Calculated properties

According to r2SCAN+rVV10 on r2SCAN geometries, the recoil ejection of SiF2 from the surface of clean Si(100)-p(2×2) buckled-dimer surface after addition of 10.2 F atoms per nm² (COM kick to SiF2 along the outward normal, 2 Si-Si bonds to slab, group's Si at depth 1.49 Å from topmost atom, A_cell = 1.18 nm², T = 0 K) (remark: the same calculation in r2SCAN missed its lab check on differences between elements' cohesive energies) has a rigid separation energy of neutral SiF2 from the surface (no atoms relaxed) of 3.70 eV.